At the LDA level, Ni4Al2BiSb [Pm, No. 6] (uniaxial strain ε = -1% along [001]) shows a longest distance from Ni to its first shell of neighbours of 3.083 Å and a mean transverse strain of 0.383 %. At the rev-vdW-DF2 level, Ge2SiC [P-6m2] shows a lattice constant a of 3.690 Å, a lattice constant c of 6.877 Å, a density of 3.795 g/cm³, a mean distance to the nearest neighbour of 2.131 Å, a shortest distance from Ge to its first shell of neighbours of 2.131 Å and a longest distance from Ge to its first shell of neighbours of 2.131 Å.